Task: estimate the DFT (PBEsol) result for a (110) film of TiCoNiCu (about 8 Å thick, with Al for the outermost Cu).
Answer: work function 4.61 eV

Task: estimate the AM05 result for a neutral Al interstitial in YPdAl (Pnma) (24-atom cell, from the pure elements) (remark: doubtful: it includes the strain energy of another functional's geometry).
Answer: formation energy 1.76 eV

Q: What does SevenNet-0+D3(BJ) (machine-learned potential) give for Rb4GaI5 (I4)?
A: The volume is 46.7 Å³/atom.

Task: estimate the HSE12s result for OTi<sub>2</sub>Zn (#63).
Answer: density of states within about 0.2 eV of the Fermi level 0.517 states/eV per atom